Calculated properties

At the rVV10 level, H2BiSbS4 (Cm) (remark: doubtful: the cell and its end members may not have kept one structure) shows an energy of mixing from HSbS2 and HBiS2 in the C2/m structure of 8.360 meV/atom.